compound  space group  case  theory  remark  work function Φ [eV]
trigonal TiNbNi$_2$Zn$_2$(10$\bar{1}$0) surface  P$\bar{3}$m1  14.7 Å thick  DFT-PBEsol  -  4.88
Au3Cu3Ga  P63/m  (0001) surface, 11.2 Å film  DFT-r2SCAN  -  5.04
tetragonal Mg$_3$Sc$_4$Ru(110) surface  P4/mmm  9.1 Å thick  DFT-PBEsol  -  3.59
tetragonal SrScHfPt$_2$(100) surface  I$\bar{4}$m2  6.8 Å thick  DFT-r2SCAN  -  3.48
trigonal Sr$_2$PtIn$_6$(10$\bar{1}$0) surface  P$\bar{3}$m1  11.4 Å thick  DFT-HSE06  -  3.12
tetragonal Hf$_8$Si(100) surface  I4/mmm  13.9 Å thick  DFT-r2SCAN  -  3.62
orthorhombic AuAg(110) surface  Pmma  12.2 Å thick  HSEsol  -  4.65
CaAg2In  Fm-3m  (110) surface, 4.9 Å film  DFT-r2SCAN  doubtful  3.11
Ta5Ru6Cu  Immm  (001) surface, 13.1 Å film  r²SCAN+D3(BJ)+SOC  -  4.86
orthorhombic NaCa$_3$Bi$_2$H(100) surface  Immm  6.9 Å thick  DFT-PBEsol  -  3.48
monoclinic Pt$_2$NiCu$_3$(100) surface  C2/m  3.9 Å thick  DFT-r2SCAN  -  4.98
orthorhombic Sr$_3$InAlSi$_2$(010) surface  Imm2  11.9 Å thick  DFT-PBEsol  -  3.31
orthorhombic ScCu$_2$Si(001) surface  Cmcm  12.6 Å thick  DFT-r2SCAN  -  3.98
hexagonal Zr$_6$CuTe$_2$(10$\bar{1}$0) surface  P$\bar{6}$2m  6.6 Å thick  optB88-vdW  -  3.79
tetragonal Mg$_2$Rh$_2$Zn(101) surface  P4/mbm  13.2 Å thick  DFT-HSE06  -  3.82
tetragonal BaCaZn(110) surface  P4/nmm  8.1 Å thick  r²SCAN+SOC  -  2.56
Sr$_2$PdAg  -  slab cut parallel to the (110) plane, slab thickness of about 13 Å  DFT-PBEsol  -  2.54
NiTa2Se6  -  Br substituting for Se (site 2 of 3) in a sheet, 1 in 18  HISS  doubtful  5.13
Sn4TeS7  -  neutral S vacancy (site 3 of 3) in a sheet, 36-atom cell  DFT-PBEsol  doubtful  5.04
rhombohedral Ta$_3$W$_3$Mo(11$\bar{2}$0) surface  R3m  4.5 Å thick  DFT-r2SCAN  -  4.60
cubic TiAuAl(110) surface  F$\bar{4}$3m  6.4 Å thick  EV93  doubtful  3.71
tetragonal Co$_3$Zn(110) surface  P4/mmm  3.6 Å thick  DFT-HSE06  -  4.23
tetragonal LaRhP(110) surface  I4$_1$md  5.8 Å thick  DFT-PBEsol  -  3.41
Y4Rh2Au  R-3m  (10-11) surface, 12.4 Å film  DFT-PBEsol  -  3.00
tetragonal Sc$_4$RhPd$_3$(110) surface  P4/mmm  4.5 Å thick  r²SCAN+SOC  -  3.48
arsenopyrite-type RhP$_2$(100) surface  P2$_1$/c  5.3 Å thick  HISS  doubtful  5.19
tetragonal SrMg$_2$InGe(100) surface  I4mm  9.1 Å thick  DFT-HSE06  doubtful  3.35
cubic Mg$_2$Si(311) surface  Fm$\bar{3}$m  22.9 Å thick  N12  -  3.48
SnAsTe$_3$  -  two-dimensional (2D) nanosheet  DFT-r2SCAN  -  4.98
FeCoSn4  I422  (100) surface, 9.5 Å film  DFT-HSE06  doubtful: the cells may be in different spin or electronic states, so their differences needn't come from the stated change  4.47
BaAgSb  I41md  (100) surface, 9.4 Å film  DFT-PBEsol  -  2.97
NiCu2Sn4  C2/m  (001) surface, 15.4 Å film  r²SCAN+rVV10  -  4.25